Calculated properties

compound	space group	case	method	remark	result
MgCd4Hg3Se8	P3m1, #156	-	HISS	-	calculated band gap 1.08 eV
HfMoGa	I4mm, #107	-	hybrid DFT (HSE06)	-	bulk modulus 163 GPa
LaAuGa6	P4/mmm, #123	-	HSE12s	-	lowest optical phonon at the zone centre (negative if imaginary) 47.56 cm⁻¹
NaInSnF6	P312, #149	-	DFT (r2SCAN)	-	lowest optical phonon at the zone centre (negative if imaginary) 47.92 cm⁻¹; mean electronic relative permittivity 2.400; long-wavelength refractive index (mean over directions) 1.549; birefringence (extraordinary less ordinary index) 0.023
Cs2MoF5	P4/mmm	-1.5% biaxial strain in the (001) plane	DFT (r2SCAN)	not the ground state	largest spin moment on one atom 1.939 μB; energy relative to the unstrained cell 1.222 meV/atom; mean in-plane stress, positive in tension -0.581 GPa
Ba3BeN2O	P4/mmm, #123	-	DFT (r2SCAN)	-	volume 20.7 Å³/atom
Pt3Cd	Pm-3m, #221	constrained to the Pt3In lattice	HISS+SOC	without LO-TO splitting	highest zone-center phonon 194 cm-1
VNi	P4/nmm	-	r²SCAN+rVV10	-	calculated band gap 0.00 eV
WRu3Ga2	P4/mmm, #123	-	DFT (r2SCAN)	-	density of states within about 0.4 eV of the Fermi level 0.528 states/eV per atom; highest zone-centre vibration of the computed cell 254.5 cm⁻¹
CsBaCO3F	P-6m2, #187	-	DFT (r2SCAN)	-	lowest optical phonon at the zone centre (negative if imaginary) 68.21 cm⁻¹; mean electronic relative permittivity 2.432; long-wavelength refractive index (mean over directions) 1.560; birefringence (extraordinary less ordinary index) -0.099
ZnSeF	C2, #5	+0.8% biaxial strain parallel to (001)	DFT (PBEsol)	-	energy relative to the unstrained cell 0.445 meV/atom; mean in-plane stress, positive in tension 0.421 GPa
carbonyl sulfide	R3m, #160	-	DFT (LDA)	-	volume 17.9 Å³/atom
In2Ge2Te7	Fd-3m, #227	-	hybrid DFT (HSE06)	-	density of states within about 0.4 eV of the Fermi level 0.672 states/eV per atom
YLuAl2O6	R-3, #148	-	HSE06+BSE	-	refractive index at 589 nm with excitons 1.919
Cu3Te2	P-3m1	on the lattice of Ag3Te2	DFT (r2SCAN)	-	mean distance to the nearest neighbour 2.708 Å; mean distance from the Cu site to its first shell of neighbours 2.883 Å
NiAuAl2	R3m, #160	-	DFT (r2SCAN)	without LO-TO splitting	highest zone-center phonon 361 cm-1
Ga5P4Sb	I-4m2, #119	-	optB88-vdW	-	volume 23.0 Å³/atom
TiAs	P-6m2	-1% biaxial strain in the (0001) plane	HSE12s	-	density of states within about 0.2 eV of the Fermi level 0.200 states/eV per atom; spin polarisation near the Fermi level 23.35 %; largest spin moment on one atom 0.723 μB; energy relative to the unstrained cell 2.237 meV/atom; mean in-plane stress, positive in tension -2.172 GPa
HfSn3SSe7	P3m1, #156	+1.2% biaxial strain parallel to (0001)	r²SCAN+D3(BJ)	without LO-TO splitting	highest zone-center phonon 311 cm-1
Al3NP2	P63mc, #186	-	PET-MAD-S 1.6 (machine-learned potential)	-	formation energy -0.71 eV/atom
tantalum tetraboride	P63/mmc, #194	-	HISS+SOC	-	density of states within about 0.2 eV of the Fermi level 0.174 states/eV per atom
B3P2N	Cmcm, #63	-	DFT (r2SCAN)	doubtful: it includes the strain energy of another functional's geometry	formation energy -0.35 eV/atom
Al3BP4	Amm2	-	DFT (PBEsol)	-	volume 18.1 Å³/atom
MgPd5P	P4/mmm, #123	-	LAK	-	formation energy -0.54 eV/atom